HSE06 run on TlBiS2 (space group R-3m), S on Bi's site (remark: further charges may be stable) finished: charge-state transition level (1+/1-) referenced to the VBM = 0.24 eV, charge-state transition level (1+/1-) under the CBM = 0.59 eV